DFT results

compound, symmetry, system, theory, mean outward NN displacement Δr around the defect [Å], maximum atomic displacement in the host lattice [Å]
SrCu5, P6/mmm, "neutral Cu vacancy (6-fold site), under +3% of biaxial strain in the (0001) plane, 36-atom cell", PBE, 0.007, 0.126
ordered Mg0.5Zn0.5O, #156, "neutral Mg-site vacancy, under -4.5% of biaxial strain in the (0001) plane, 36-atom cell", PBEsol, 0.131, 0.176
scandium gallium carbide (ScGa3C3), #194, "neutral Ga-site vacancy (4-fold site), 56-atom cell", PBE, 0.083, 0.296
SrAl2Si2, P-3m1, "neutral Al-on-Si antisite, 30-atom cell", PBE, 0.033, 0.049